First-principles data

DFT-LDA gives monoclinic Al₂TaNbO₈ in No. 8 a calculated energy gap of 3.56 eV.
HSE06@PBE predicts that a two-dimensional structure of 3R-MoS₂ (5L) has a calculated energy gap of 1.30 eV.
HSE06 hybrid DFT predicts that monoclinic TaVO₅ in No. 11 has a calculated energy gap of 3.01 eV.
DFT-LDA predicts that cubic CsRbSnCl₆ in No. 216 has a calculated energy gap of 2.33 eV.